compound; symmetry; theory; result
Mn-Co-Ga compound MnCoGa₂; No. 123; r2SCAN; "imaginary part of the interband dielectric function at 3 eV 13; imaginary part of the interband dielectric function at 5 eV 10"
cesium rubidium aluminum fluoride (CsRbAlF₆); No. 156; r2SCAN; "imaginary part of the interband dielectric function at 0.5 eV 8.1; imaginary part of the interband dielectric function at 0.75 eV 4.4; imaginary part of the interband dielectric function at 1 eV 0.41; imaginary part of the interband dielectric function at 1.25 eV 0.06; imaginary part of the interband dielectric function at 1.5 eV 0.16; imaginary part of the interband dielectric function at 2 eV 0.03"
La2Ru2Ga2B; C2/m; r2SCAN; "imaginary part of the interband dielectric function at 3 eV 14; imaginary part of the interband dielectric function at 5 eV 7.5"
yttrium ruthenium phosphide (YRu₆P₄); No. 187; r2SCAN; "imaginary part of the interband dielectric function at 0.5 eV 38; imaginary part of the interband dielectric function at 0.75 eV 46; imaginary part of the interband dielectric function at 1 eV 27; imaginary part of the interband dielectric function at 1.25 eV 30; imaginary part of the interband dielectric function at 1.5 eV 27; imaginary part of the interband dielectric function at 2 eV 21"
Sr-Pt-Al compound SrPt₂Al; No. 62; r2SCAN; "imaginary part of the interband dielectric function at 3 eV 11; imaginary part of the interband dielectric function at 5 eV 5.1"
copper iridium oxide (Cu₂IrO₆); No. 58; r2SCAN; "imaginary part of the interband dielectric function at 3 eV 4.7; imaginary part of the interband dielectric function at 5 eV 2.3"
Ni₄GeSb; No. 63; r2SCAN; "imaginary part of the interband dielectric function at 0.5 eV 82; imaginary part of the interband dielectric function at 0.75 eV 66; imaginary part of the interband dielectric function at 1 eV 43; imaginary part of the interband dielectric function at 1.25 eV 35; imaginary part of the interband dielectric function at 1.5 eV 29; imaginary part of the interband dielectric function at 2 eV 15"
copper niobium selenide (CuNbSe₂); No. 186; r2SCAN; "imaginary part of the interband dielectric function at 3 eV 11; imaginary part of the interband dielectric function at 5 eV 7.9"